Simulation summary

According to RPBE, W at the Σ3 (110) twist grain boundary in bcc Mo (1.19 solute atoms per nm²) (remark: the same calculation in r2SCAN missed its lab check; the solute's site lies off the boundary plane) has an energy change on moving the solute from its most stable bulk Mo site to the most stable segregation site (negative if bound) of 0.01 eV.